DFT results

Crystal	System	Functional	Result
wz-ZnO with Hf and compensating vacancies on 4.17% and 4.17% of the cation lattice sites, respectively	stress-free, Zn44Hf2O48 SQS supercell, one configuration	r2SCAN+rVV10	mean Bader charge of Hf 2.58 e
Hf0.75Zr0.25O2:Al (12.5 cat%) in the monoclinic P21/c phase with compensating V_O on 3.12% of sites	stress-free, Hf21Zr7Al4O62 SQS supercell, one configuration	r2SCAN+rVV10	mean Bader charge of Hf 2.71 e
polar orthorhombic (Pca21) HfO2 with uncompensated vacancies on 3.12% of the O sites	clamped to the polar phase's (001) plane at -2% biaxial strain, in its own lowest orientation, Hf32O62 cell	r2SCAN+rVV10	mean Bader charge of Hf 2.65 e; mean Bader charge of O -1.37 e
polar orthorhombic (Pca21) Hf0.5Zr0.5O2 with Sr on 3.12% of the cation sites and compensating vacancies on 1.56% of the O sites	(111) film at -3% biaxial strain, one quasi-random Zr16Hf15SrO63 cell	r2SCAN+rVV10	mean Bader charge of Hf 2.71 e